{"formula": "wadsleyite (dimagnesium silicate)", "sg": "No. 74", "case": "Pd_i defect", "xc": "r²SCAN", "Pd binding energy (one added atom) [eV]": -6.53, "partial atomic volume of a single added Pd atom [Å3]": 21.6, "difference in total cell magnetic moment (with minus without one interstitial Pd atom) [μB]": 0.00}
{"formula": "hexagonal AgSiTm", "sg": "No. 189", "xc": "r²SCAN", "volumetric mass density [g/cm^3]": 8.79, "energy relative to competing phases [meV per atom]": -41, "total DOS at the Fermi energy [per eV per atom]": 0.13}